CoNi2Al3 (P-3m1), (10-10) surface, 7.0 Å film
functional: PET-MAD-S 1.6 (machine-learned potential)
surface energy: 2.2 J/m²

Si5GeN8 (I-4)
functional: PET-OMAD-S+D3(BJ) (machine-learned potential)
formation energy: -1.1 eV per atom

AlInP2 (Cm)
functional: PBE+D3
remark: doubtful: it includes the strain energy of another functional's geometry
formation energy: -0.4 eV per atom

ε-Lu2S3(0001) surface, 12.0 Å thick film
functional: HSE06@PBE
ionization energy: 7.9 eV